DFT results

Crystal, Space group, System, Method, Remark, Result
YIrSi3, I4mm, relaxed using the r2SCAN functional, DFT-HSE06, -, ρ₀λ product along a (constant mean free path approximation) 22.5 ×10⁻¹⁶ Ω m²; ρλ along the c axis at constant λ 18.7 ×10⁻¹⁶ Ω m²; ρ_0λ from the directionally averaged conductivity in the constant-mean-free-path approximation 21.1 ×10⁻¹⁶ Ω m²
a single F adatom on bare TiN(100), -, -, transition-state theory on r2SCAN+rVV10, this method missed its lab check on barriers; the program warned about an electronic state, per-path rate constant for hopping in the lowest-barrier direction at 25 °C 0.0034 s⁻¹; per-path rate constant for hopping in the lowest-barrier direction at 100 °C 3.6 s⁻¹; per-path rate constant for hopping in the lowest-barrier direction at 250 °C 10000 s⁻¹; per-path rate constant for hopping in the lowest-barrier direction at 400 °C 830000 s⁻¹
non-crystalline Al2O3 with 7.2 surface OH groups per square nanometer, -, "reaction O-[C3H9Si]* + GaMe3 → O-GaMe2* + [C3H9Si]Me (GaMe3 = trimethylgallium) at a full inhibitor layer of (dimethylamino)trimethylsilane (bound by SiMe3(NMe2) + H* → SiC3H9* + C2H7N; 2.7 per nm²), less one molecule per cell,, 1.11 nm² supercell", rev-vdW-DF2//r2SCAN+rVV10, not checked against measurements; an unconfirmed saddle; one patch of a glass that a learned potential made; the slab has a lower form, "TS energy relative to separated reactants 1.13 eV; E_TS − E_IS, with the adsorbed state as initial state (IS) 2.19 eV"
"Cl atom transfer from adsorbed AlH(CH3)2Cl to the Al-terminated RuAl(100) surface, leaving AlH(CH3)2*", -, -, rev-vdW-DF2, this method puts whole depositions too far uphill, ΔE_r (each adsorbed species calculated separately) 0.02 eV
Cd adatom on free-standing graphene with a divacancy having 4 edge C atoms substituted by N, -, -, HSE06+rVV10 on r2SCAN+rVV10 geometries, not checked against measurements; leaving the opening costs more, trans-sheet penetration energy barrier measured from the as-landed position 0.68 eV
the gas-phase dissociative electron attachment e⁻ + SiHF2 → SiF2⁻ + H, -, -, r2SCAN-D4//ωB97X-D3(BJ), not checked against measurements, thermochemical onset at 0 K 1.50 eV
α-cristobalite SiO2(101) (4.9 single silanols per nm²) with adsorbed SnH4, -, molecularly adsorbed at 0.61 per nm², HSE06-D3//r2SCAN+rVV10, the same calculation in r2SCAN+rVV10 missed its lab check, "adsorption energy, negative when adsorption is favourable -0.34 eV"
cementite-type Pd3P, -, "crystal structure from r2SCAN, cell edges c, a, b in order of increasing length", LAK + Boltzmann transport with a constant mean free path, not checked against measurements, "orbital MR (B ⊥ I, Bλ = 100 T nm, three-axis average) 2.0 %; orbital MR (B ⊥ I, Bλ = 1000 T nm, three-axis average) 46 %; orbital LMR at B × MFP = 100 T nm (mean of three axes) 1.0 %; orbital LMR at B × MFP = 1000 T nm (mean of three axes) 19 %"
the gas-phase ion-pair formation e⁻ + Ga(AsH3) → Ga⁻ + AsH3⁺ + e⁻, -, -, PBE0-D3(BJ)//ωB97X-D3(BJ), not checked against measurements; an atom's spin-orbit lowering may be too small, thermochemical onset at 0 K 9.62 eV
low-density amorphous InGaZnO4 (4.75 g/cm³), -, "O atom (bonded to 1 In, 1 Ga and 2 Zn at 1.93 to 2.17 Å), quenched, defect-free, sample ID 7", DFT-r2SCAN, such values missed their lab check; a learned potential made the glass, ¹⁷O quadrupolar coupling constant C_Q 2.63 MHz; η (EFG) 0.59
β-Si3N4, -, "vanadium-on-silicon substitution, spin magnetic moments of 1 and 2 μB in charge states 0 and -1, respectively", DFT-r2SCAN, this method missed its lab check, acceptor level (0/1−) above E_v 2.37 eV; acceptor level (0/1−) below E_c 2.62 eV
amorphous Ga-Zn oxide (Ga:Zn = 1:1), -, "O atom (bonded to 1 Ga and 3 Zn; 2.96 Å from the defect) at an O vacancy (charge +2; the missing O was bonded to 1 Ga and 3 Zn; nearest metals Ga at 2.1 Å, Zn at 2.2 Å, Zn at 2.2 Å, Zn at 2.2 Å and Ga at 3.0 Å)", DFT-r2SCAN, "not checked against measurements; a learned potential made the glass; includes a lasting rearrangement of the glass; without the cell's charged background, about 0.2 eV higher per unit of positive charge; with the core hole its sign may differ", "O 1s binding energy shift in the initial-state approximation, relative to the O mean in the pristine film 0.65 eV; initial-state chemical shift of the O 1s XPS binding energy from the same atom's defect-free value 0.26 eV"
gaseous BClBr, -, name: bromochloroboron, binary-encounter-Bethe (BEB) theory on Hartree-Fock orbitals with an ωB97M-V threshold, not checked against measurements, Maxwellian-averaged ionization rate coefficient at an electron temperature of 2 eV 2.8e-16 m³/s; Maxwellian-averaged ionization rate coefficient at an electron temperature of 3 eV 2.1e-15 m³/s; Maxwellian-averaged ionization rate coefficient at an electron temperature of 5 eV 1.3e-14 m³/s; Maxwellian-averaged ionization rate coefficient at an electron temperature of 10 eV 6.5e-14 m³/s
ferroelectric LiTaO3, R3c, "fluorine interstitial, growth conditions chosen to minimise the dopant's formation energy, F chemical potential -3.04 eV referenced to the element", r2SCAN with HSE06 band edges, a lower state may be missing; the guest may have taken a host atom's site; not checked against measurements, formation energy in the +3 charge state with the Fermi level at the valence band maximum -2.14 eV; formation energy in the +2 charge state with the Fermi level at the valence band maximum -0.91 eV; formation energy in the +1 charge state with the Fermi level at the valence band maximum 0.58 eV
amorphous ternary oxide containing indium and zinc in a mole ratio of 1 to 1, -, "In atom (bonded to 6 O at 2.02 to 2.41 Å), quenched, defect-free, sample ID 4", r2SCAN with semicore states, "such values missed their lab check, which had only other elements; a learned potential made the glass", ¹¹⁵In quadrupolar coupling constant C_Q -354 MHz
O-site N dopant in amorphous InGaZnO (In/Ga/Zn = 2/3/1), -, at an O position whose bonds measured 1.85 and 2.02 Å to Ga and 2.09 Å to In before the defect was introduced, DFT-HSE06, "a learned potential made the glass; not checked against measurements, and a related check on crystals missed; one site in one model; includes a lasting rearrangement of the glass", "ΔE for filling V_O with ½N2 (q = 0 → -1, E_F = E_CBM, negative if favorable) 0.96 eV; ΔE for filling V_O with ½N2 (q = +2 → -1, E_F = E_CBM, negative if favorable) 1.28 eV"